GAM gives Ta4CN in C2/m an electronic DOS in a window of about ±0.2 eV centered on the Fermi energy of 0.391 states/eV per atom.
LDA predicts that hexagonal LaRh₃Al₂ in P6/mmm, no. 191 (lattice parameters set to LaAg₃Al₂ values) (remark: doubtful) has an electronic DOS in a window of about ±0.2 eV centered on the Fermi energy of 0.757 states/eV per atom.
SCAN gives orthorhombic W₂VB₄ in Immm, no. 71 an electronic DOS in a window of about ±0.2 eV centered on the Fermi energy of 0.371 states/eV per atom.
PBEsol predicts that Ta2PdSb3 in P-4m2 (on the lattice of Zr2PdSb3) has an electronic DOS in a window of about ±0.2 eV centered on the Fermi energy of 0.732 states/eV per atom.
PBEsol gives tetragonal Pt₂AgAu₅ in I4/mmm, no. 139 an electronic DOS in a window of about ±0.2 eV centered on the Fermi energy of 0.439 states/eV per atom.
r2SCAN gives tetragonal Ba₂Pb₂P₂O in I4/mmm, no. 139 an electronic DOS in a window of about ±0.2 eV centered on the Fermi energy of 0.118 states/eV per atom.
r2SCAN predicts that SrNi2Si2 in I4/mmm has an electronic DOS in a window of about ±0.2 eV centered on the Fermi energy of 0.560 states/eV per atom, a Drude ħω_p (rms average over x, y and z) of 5.429 eV, a free-carrier plasma energy in the ab plane of 5.688 eV, a Drude plasma energy ħω_p along the c axis of 4.869 eV, a bulk resistivity × MFP, directional mean of 9.899 10⁻¹⁶ Ω m² and an in-plane ρλ product of 8.707 10⁻¹⁶ Ω m².
MS2 gives ZrTiAu in I4mm (on the lattice of ZrTiPd) an electronic DOS in a window of about ±0.2 eV centered on the Fermi energy of 0.505 states/eV per atom and a mean Fermi speed of 3.615 10⁵ m/s.
HSE06 gives orthorhombic Ti₃Rh in Cmcm, no. 63 an electronic DOS in a window of about ±0.2 eV centered on the Fermi energy of 0.403 states/eV per atom.
r2SCAN+rVV10 predicts that cubic BaWF₆ in Fm3̄m, no. 225 (remark: doubtful: the average over energy may be far from the value at the Fermi level itself, and can even change the other way) has an electronic DOS in a window of about ±0.2 eV centered on the Fermi energy of 1.958 states/eV per atom.
PBEsol predicts that tetragonal NiZn₈ in I4/mmm, no. 139 has an electronic DOS in a window of about ±0.2 eV centered on the Fermi energy of 0.276 states/eV per atom.
BEEF-vdW predicts that tetragonal LaYRu₂Si₂ in P4mm, no. 99 has an electronic DOS in a window of about ±0.2 eV centered on the Fermi energy of 0.752 states/eV per atom.
optPBE-vdW predicts that PdAl2 in Fm-3m (+3.6% biaxial strain in the (001) plane, other dimensions held) has an electronic DOS in a window of about ±0.2 eV centered on the Fermi energy of 0.412 states/eV per atom, a mean Fermi speed of 10.17 10⁵ m/s, a strain energy of 29.78 meV/atom and a mean in-plane stress (negative in compression) of 6.902 GPa.
PBEsol predicts that tetragonal Sc₂TiGeC in P4/mmm, no. 123 has an electronic DOS in a window of about ±0.2 eV centered on the Fermi energy of 0.661 states/eV per atom, a Voigt–Reuss–Hill shear modulus of 91.16 GPa, a Hill Young's modulus EH of 220.8 GPa, an elastic stiffness coefficient c11 of 275.5 GPa, an elastic stiffness coefficient c12 of 34.07 GPa and an elastic stiffness coefficient c13 of 53.46 GPa.
LAK gives trigonal Lu₃Zr₂N₄ in P3̄m1, no. 164 (lattice parameters set to Y₃Zr₂N₄ values) an electronic DOS in a window of about ±0.2 eV centered on the Fermi energy of 0.417 states/eV per atom.
PBEsol gives orthorhombic AlCu₃ in Cmmm, no. 65 (lattice parameters set to NiCu₃ values) an electronic DOS in a window of about ±0.2 eV centered on the Fermi energy of 0.286 states/eV per atom, a mean Fermi speed of 8.603 10⁵ m/s, a Drude ħω_p (rms average over x, y and z) of 8.086 eV and a bulk resistivity × MFP, directional mean of 7.676 10⁻¹⁶ Ω m².